Q: What does GGA-PBEsol give for tin substituting for aluminum in Ir7Al in Fm-3m (1 in 4)?
A: The DOS within ~0.4 eV of E_F is 0.830 states/eV per atom.

Q: What does GGA-PBEsol give for the (010) face of FeNiSe4 in P21/c (11.6 Å film)?
A: The DOS within ~0.2 eV of E_F is 0.616 states/eV per atom and the max. atomic spin moment m_s is 0.000 μ_B.

Task: estimate the LDA result for the (0001) face of Rh2Cu2Zn3 in R-3m (18.1 Å film).
Answer: work function 4.91 eV

Q: What does HSE give for the (010) face of zinc metasilicate in Pnc2 (14.4 Å film)?
A: The theoretical band-gap energy is 4.67 eV.

Q: What does LDA give for the (001) face of cobalt diselenide in Fd-3m (7.2 Å film) (remark: doubtful: it includes the strain energy of another functional's geometry)?
A: The surface energy σ is 0.64 J m⁻².

Q: What does HSE give for the (001) face of WMo2O6 in P42/mnm (8.1 Å film)?
A: The DOS within ~0.2 eV of E_F is 0.229 states/eV per atom.

Task: estimate the rVV10 result for a neutral tin vacancy (next to 5 S and 1 Se) in Sn2Pt2S5Se3 in Pm (24-atom cell, from the pure elements).
Answer: E_f 4.67 eV

Q: What does r2SCAN+D3(BJ) give for bromine substituting for selenium in HfSnS3Se in P-1 (1 in 4)?
A: The theoretical largest E_g near the Fermi energy is 1.080 eV and the theoretical ε(lowest unoccupied) − ε(highest occupied) is 0.000 eV.